First-principles data

Ni$_{5}$In$_{2}$Sn (I4/mmm) by PET-OMat-S (machine-learned potential) → formation energy -0.04 eV atom⁻¹